Task: estimate the r2SCAN+rVV10 with HSE06 band edges result for orthorhombic BeSiN$_2$(120)/tetragonal CdAs$_2$(110).
Answer: valence offset (film less substrate) -2.32 eV and conduction offset (film less substrate) 3.28 eV

Q: What does r2SCAN+rVV10 give for tetragonal InGaSb$_2$(001) [zincblende (100)]/cubic AlSb(100), lattice match 2 (remark: not checked against measurements)?
A: The valence offset (film less substrate) is 0.53 eV and the conduction offset (film less substrate) is -0.87 eV.

Task: estimate the r2SCAN+rVV10 with HSE06 band edges result for cubic Ge(100)/tetragonal Zn$_3$P$_2$(001).
Answer: valence offset (film less substrate) 0.86 eV and conduction offset (film less substrate) 0.36 eV

Q: What does hybrid DFT (HSE06) give for tetragonal AlInP$_2$(112) [zincblende (110)]/tetragonal InGaAs$_2$(100) [zincblende (110)], lattice match 4 (remark: not checked against measurements)?
A: The valence offset (film less substrate) is -0.82 eV and the conduction offset (film less substrate) is 0.78 eV.

Q: What does r2SCAN+rVV10 with HSE06 band edges give for orthorhombic GeSe(001)/orthorhombic SrH$_2$(100)?
A: The valence offset (film less substrate) is 1.68 eV and the conduction offset (film less substrate) is -1.20 eV.

Task: estimate the r2SCAN+rVV10 result for tetragonal MgSiAs$_2$(001)/tetragonal InGaP$_2$(001) [zincblende (100)], lattice match 3 (remark: not checked against measurements).
Answer: valence offset (film less substrate) 0.07 eV and conduction offset (film less substrate) 0.14 eV

Q: What does r2SCAN+rVV10 give for cubic AlSb(110)/tetragonal CuAlTe$_2$(110)?
A: The valence offset (film less substrate) is 0.10 eV.

Task: estimate the r2SCAN+rVV10 with HSE06 band edges result for I4/mmm CaO2(001) on Pa-3 MgSe2(100).
Answer: valence offset (film less substrate) -0.47 eV and conduction offset (film less substrate) 1.97 eV

Q: What does r2SCAN+rVV10 with HSE06 band edges give for rhombohedral CuInO$_2$(11-20)/cubic GaAs(110)?
A: The valence offset (film less substrate) is -0.88 eV and the conduction offset (film less substrate) is -0.50 eV.

Q: What does r2SCAN+rVV10 with HSE06 band edges give for trigonal SrSb$_2$O$_6$(10-11)/rhombohedral NaHoS$_2$(0001) (remark: 4f levels left out)?
A: The valence offset (film less substrate) is -2.87 eV and the conduction offset (film less substrate) is -1.12 eV.

Task: estimate the r2SCAN+rVV10 with HSE06 band edges result for tetragonal Cu$_2$CdSnTe$_4$(101)/tetragonal SnO$_2$(110).
Answer: valence offset (film less substrate) 2.89 eV and conduction offset (film less substrate) 0.55 eV

Q: What does r2SCAN+rVV10 with HSE06 band edges give for P4/nmm SnO(001) on Pnma GeSe(001)?
A: The valence offset (film less substrate) is 0.29 eV and the conduction offset (film less substrate) is -0.80 eV.